Computed values

compound & case & theory & remark & result \\
\hline
polar orthorhombic (Pca21) HfO2 & (101) film at -1% biaxial strain, uniform polarization reversal with oxygen crossing the cation planes, through Pbcm & GGA-PBEsol & the same calculation in r2SCAN+rVV10 missed its lab check; real films switch at far lower fields & intrinsic switching field from the maximum slope of the energy path, forward 17.3 MV/cm; homogeneous-switching coercive field from the path's steepest slope, backward 17.3 MV/cm \\
alpha-quartz SiO$_2$ & pair made of a hydrogen interstitial and magnesium on the silicon site (H$_\text{i}$–Mg$_\text{Si}$), overall spin moment 0 μB when the defect charge is +1, 1 μB when it is 0, metastable arrangement when it is 0 & HSE & it has rearranged away from the named sites; a lower electronic state was found; such energies were too low in their lab check & vertical emission energy for radiative electron capture at charge state +1 1.22 eV; vertical absorption energy for exciting a valence band electron to the defect at charge +1 6.61 eV \\
one sulfur atom replacing a host atom 2.0 Å beneath the (111) face of ferromagnetic nickel & - & r2SCAN+rVV10 on rescaled rev-vdW-DF2 geometries & the same calculation in rev-vdW-DF2 missed its lab check on pure metals & substitution energy with S referenced to gas-phase H$_2$S minus H$_2$ and Ni to ferromagnetic bulk Ni 0.66 eV; segregation energy ΔE$_{seg}$ referenced to a like site 4.0 Å beneath the surface (negative values favour this site) 0.12 eV \\
the gas-phase reaction PMe2(NEt2) → PMe2 + NEt2 & - & r2SCAN-D4//PBE0-D3(BJ) & not checked against measurements & bond dissociation enthalpy at 298 K 252.5 kJ mol⁻¹ \\
clean gold (111) surface & ordered monolayer of the phosphonic acid C4H11O3P (R-PO(OH)2 → RPO3H* + ½ H2, R = butyl), grafting density 4.58 molecules/nm², 1 per simulation cell & rev-vdW-DF2 & this kind of calculation missed its lab check; such tilts were far too large; without the herringbone reconstruction & chain tilt angle from the surface normal 42 deg \\
bare β-Si3N4(0001) & band of the C-C stretch of CH3 bonded to C (mixed with the rock of CH3 bonded to C; the lower in wavenumber of 2 such; one mode per cell) at the reacting site after the step Hf(NEtMe)4 → Hf(NEtMe)3* + NEtMe*, 1.5 nm² cell & GGA-PBEsol & such values missed their lab check in r2SCAN+rVV10; the product may have lower forms & harmonic frequency 898 cm⁻¹ \\
the gas-phase ion-pair formation e⁻ + IrClBr3 → IrBr3⁺ + Cl⁻ + e⁻ & - & r2SCAN-D4//ωB97X-D3(BJ) & not checked against measurements; a ground state's spin is unsure & thermodynamic threshold energy at 0 K 7.70 eV \\
HF$_2$⁻-induced splitting of Si(OH)F$_2$-OSiH$_3$ (SiO$_2$ model cluster) at its Si–O bond under aqueous conditions & plus 6 explicit H2O, etchant conc. 1 M, proceeding associatively & ωB97M-V/C-PCM//B3LYP-D4 & this method missed its lab check & ΔG‡ of TS4 (Si–O bond scission) measured from the separated reactants at 25 °C 5.1 kJ mol⁻¹; free energy of the product complex with respect to the isolated reactants at 25 °C -11.9 kJ mol⁻¹ \\